Calculated properties

compound, space group, case, method, remark, magnetic moment [μB/atom]
RhNiCu2, I-4m2, -, GGA-PBEsol, -, 0.27
(100)-oriented tetragonal SrCo2Ga2 surface, #129, 4.2 Å film, PBEsol+SOC, -, 0.24
cubic HfNbMn2, #225, -, PBEsol+SOC, -, 0.10
(100)-oriented monoclinic KEuPdO3 surface, #12, 6.3 Å film, HISS, -, 1.00
triclinic Ag7Mn, #2, -, r2SCAN meta-GGA, -, 0.54
HoAuPb, F-43m, -, HSE12s, -, 1.11
monoclinic Pt2FeNi2Si2, #12, -, AM05, -, 0.34
CoNi3Cu3, R3m, "(11-20) surface, 6.2 Å film", r2SCAN meta-GGA, -, 0.59
(11-20)-oriented hexagonal Co2PdNi surface, #187, 6.4 Å film, r2SCAN meta-GGA, -, 1.23
(001)-oriented tetragonal HfFeGe surface, #139, 19.7 Å film, DFT-LDA, -, 0.58
FeGeO3 clinopyroxene, C2/c, "(001) surface, 7.5 Å film", r2SCAN meta-GGA, -, 0.80
(101)-oriented tetragonal V4FeGe3 surface, #140, 8.5 Å film, r2SCAN+rVV10, doubtful, 0.34